Computed values

[r²SCAN] LaIr4B4 in P42/n: magnetic moment = 0.0 μB/atom
[GGA-PBE] BaLa₄Y₅ in #187: formation energy = 0.0 eV/atom